DFT results

formula & symmetry & case & method & remark & result \\
\hline
Ca$_2$Sn$_3$O$_8$ & C2/m & under 15 GPa & vdW-DF-C09 & - & computed E$_g$ (direct) 3.020 eV \\
SrCuAgGeS$_3$Se & P1 & under 8 GPa & r2SCAN meta-GGA & without LO-TO splitting & highest-frequency Γ mode without LO–TO splitting 430 cm-1 \\